Calculated properties

When the gas-phase dissociative electron attachment e⁻ + Si(iBu)F2 → SiF2 + iBu⁻ is calculated with PBE0-D3(BJ)//ωB97X-D3(BJ) (remark: not checked against measurements), the 0 K thermochemical threshold energy is 1.86 eV.
When the etch step (*CH2)SiF2(CH3) + HF(g) + NH3(g) → *CH3 + NH3(g) + SiF3(CH3)(g) (HF breaking the last Si-C back bond, with NH3 as the proton's relay) on α-cristobalite SiO2(101) with 4.9 single silanols per nm² (1.63 nm² cell) is calculated with r²SCAN+rVV10, the bond length d_C–H in the product for the bond formed in the reaction is 1.09 Å.
When a free-standing wire, 1.26 nm across and running along [100], of molybdenum disilicide (MoSi2) (space group I4/mmm, tetragonal) (longitudinal transport at 300 K, one 30-atom Mo10Si20 unit per period) is calculated with PBEsol + non-self-consistent spin-orbit coupling on rescaled r²SCAN geometries (remark: not checked against measurements), the Sharvin conductance is 5.26 G₀, the ballistic conductance per unit area is 0.327 ×10¹⁵ S/m², the bulk-normalized ballistic conductance per area is 2.79 and the conductivity normalised by its bulk value at the same constant τ is 1.40.
When B-doped wurtzite GaN with B on 16.7% of cation sites ((0001) layer biaxially strained by +2%, one Ga40B8N48 quasirandom cell, no configurational averaging) is calculated with r2SCAN (remark: not checked against measurements), the open-circuit LA velocity along c, vL^D is 8.44 km s⁻¹.
When the aqueous cleavage of the Si-H bond of SiH-H on an edge of a ten-atom cage cut from silicon and capped with H, as on a (100) face (a cluster model of silicon) by HF (3 additional explicit water molecules, 1 M etchant, associative mechanism) is calculated with ωB97M-V/C-PCM//B3LYP-D4 (remark: this method missed its lab check; the change with temperature is unreliable), the base-10 logarithm of the per-bond Eyring rate in s⁻¹ at 80 °C and an etchant concentration of 1 mol L⁻¹ is -3.0.
When antipolar orthorhombic (Pbca) Hf0.5Zr0.5O2 with Ca on 3.12% of the cation sites and compensating vacancies on 1.56% of the O sites (stress-free, one quasi-random Zr16Hf15CaO63 cell) is calculated with r²SCAN+rVV10, the average Bader charge per Ca atom is 1.58 e, the average Bader charge per Hf atom is 2.73 e, the average Bader charge per Zr atom is 2.69 e and the average Bader charge per O atom is -1.36 e.
When a single W-for-Ru substitution 4.3 Å under the terminating Al plane of RuAl(100) is calculated with BEEF-vdW on rescaled rev-vdW-DF2 geometries (remark: the same calculation in rev-vdW-DF2 missed its lab check on pure metals), the formation energy of substitutional W on the Ru site (referenced to the elemental solids) is 1.34 eV.
When an antiparallel bilayer of ZrS2 on H-MoTe2 sliding from AbA BaC to AbA CbA stacking (sites lettered from the bottom, anions in capitals, strained to a common lattice) is calculated with optB86b-vdW (remark: not checked against measurements; rough, as the gap is nearly or fully closed), the change in the electrostatic potential discontinuity, top-side minus bottom-side vacuum is -36.2 mV and the switchable P_2D (half the absolute change in vertical dipole per area) is 0.160 pC/m.
When Ge (Fd-3m) with Te on 3.12% of the Ge sites (1.4×10²¹ cm⁻³) (periodic array of neutral dopants, at the undoped r2SCAN lattice, no spin-orbit coupling, conduction band edge taken at L) is calculated with TASK on r²SCAN geometries (remark: not checked against measurements), the Ec(Γ) − E_CBM in the undoped host is -0.077 eV, the conduction valley shift (EΓ − Ec)_doped − (EΓ − Ec)_undoped is -0.013 eV, the energy above the CBM of the electron valley 0.81 of the way from the zone center to X, without doping is 0.439 eV and the shift in CB valley position relative to EC after doping, at 0.81 of the distance from the zone center to X is -0.176 eV.
We ran harmonic transition-state theory on optB88-vdW//rev-vdW-DF2 on the reaction Ir(acac)(CO)2* → Ir(CH3C(O)CHC(CH2)O)(CO)2* + H* on Al/Ir-terminated IrAl(110) (acac: acetylacetonate) (remark: the same calculation in rev-vdW-DF2 missed its lab check on barriers) and found that its log10(kf/s⁻¹) at 200 °C is 4.5, its log10(kf/s⁻¹) at 300 °C is 5.7, its log10(kf/s⁻¹) at 400 °C is 6.6, its lg(k_rev/s⁻¹) at 300 °C, site-normalised, unit coverages is 1.3 and its base-10 logarithm of the reactive sticking coefficient at 300 °C is 0.0.
We ran r²SCAN-D4//ωB97X-D3(BJ) on the gas-phase dissociative ionization e⁻ + AlMeBr → AlBr⁺ + CH3 + 2 e⁻ (remark: not checked against measurements) and found that its 0 K thermochemical threshold energy is 10.41 eV.
When the gas-phase reaction Si(NMe2)3(OEt) → SiH(NMe2)3 + MeCHO is calculated with PBE0-D3(BJ) (remark: not checked against measurements), the enthalpy of activation, ΔH‡, at T = 298 K for one step is 285.7 kJ/mol and the ΔS‡ (298 K, 1 bar), one step is -12 J/(mol K).
We ran LAK with a full core hole on r²SCAN geometries on an O atom (neighbours Zn at 1.98 Å (which has 4 O), Zn at 1.99 Å (5 O), In at 2.04 Å (4 O), Zn at 2.18 Å (4 O); 3.21 Å from the defect) at an O vacancy (charge +2; the missing O was bonded to 2 In and 1 Ga; nearest metals Ga at 1.9 Å, In at 2.4 Å, In at 2.6 Å, Ga at 3.5 Å and Ga at 3.5 Å) in amorphous InGaZnO4 quenched at 270 K/ps (1 eV broadening, energies calibrated against the measured ZnO peak) (remark: such values missed their lab check; a learned potential made the glass) and found that its O K-edge onset energy (σ = 0.25 Mb) is 530.15 eV, its centroid energy of the O K-edge absorption spectrum between 528 and 548 eV is 538.43 eV, its energy of the 1st of 5 peaks in the oxygen K-edge X-ray absorption spectrum is 530.5 eV, its O K-edge absorption peak energy (2nd of 5 peaks) is 534.7 eV, its position of the 3rd of 5 oxygen K-edge X-ray absorption peaks is 537.9 eV and its 4th peak energy in O K-XANES (of 5 peaks) is 541.2 eV.
We ran PBEsol on the Ge_Mo defect in trimolybdenum silicide (Mo3Si) (space group Pm-3n, cubic) (remark: not checked against measurements) and found that its relative formation energy of Ge (most stable site = 0) under extreme Mo-rich conditions, at which a native defect forms at no energy cost is 3.80 eV, its relative formation energy of Ge (most stable site = 0) under extreme Si-rich conditions, at which a native defect forms at no energy cost is 0.08 eV and its ΔEf relative to the most stable Ge site (midpoint chemical potentials) is 1.94 eV.
When a C atom (bonded to 2 H and 2 C; 2.9 Å above the adsorbate-free surface's top heavy atom) of intact adsorbed butanal on clean TiN(100) (surface coverage 0.86 nm⁻²) is calculated with r²SCAN on r²SCAN+rVV10 geometries (remark: the hole is probably overscreened in this small cell), the QTAIM charge of C in the presence of the core hole, including the hole's charge is -1.08 e and the change in adsorbate Bader electron population from the ground state to the core-hole state (overestimates electron transfer) is 0.44.
When the reaction AsH3(g) + CH3* → AsH2* + CH4(g) (exchange with a surface group; the molecule's H atom bonds to the surface group's C atom, and the rest of the molecule stays on the surface) at a surface Al atom on otherwise adsorbate-free AlAs(110) surface (next to an H-covered As atom, in-plane cell area 1.36 nm²) is calculated with rev-vdW-DF2//r²SCAN+rVV10 (remark: not checked against measurements), the E_ads before reaction (negative = bound) is -0.76 eV, the E_rxn (separated products vs. separated reactants) is -0.43 eV, the energy change from separated reactants to products still adsorbed on the surface is -0.63 eV and the E_des (product) is 0.19 eV.